(0001) surface of β-Si3N4 with 6.0 OH and 6.0 NH groups per square nanometre, acetic acid adsorbed, simulation cell cross-section 1.50 nm²
functional: r2SCAN+rVV10
remark: not checked against measurements; the slab has a lower form
molecular adsorption energy (negative if bound): -0.83 eV

AlAs, carbon substitutional on arsenic, defects of charge -1 at 1×10²⁰ cm⁻³, 300 K, single-mode relaxation time approximation, no scattering by free electrons or holes
functional: PBEsol (partly with r2SCAN force constants) + T-matrix and Boltzmann transport
remark: the same calculation in r2SCAN missed its lab check on dopants that give free carriers; the defect's scattering is probably a little low
phonon frequency (below which 50% of the heat is carried): 1.5 THz
phonon mean free path (below which 50% of the heat is carried): 450 nm

gaseous AlCl3, name: aluminium trichloride
functional: ωB97X-D3(BJ)
Hirshfeld charge on the Al atom: 0.54 e
Hirshfeld charge on each Cl atom: -0.18 e

ZrO2 in the tetragonal P42/nmc structure with Zn replacing 6.25% of the cations, charge-balanced by vacancies on 3.12% of the O sites, fully relaxed Zr30Zn2O62 supercell, one special quasi-random structure
functional: HSE06 on r2SCAN+rVV10 geometries
remark: the same calculation in r2SCAN+rVV10 missed its lab check
energy relative to the polar Pca21 phase: -10.5 meV per formula unit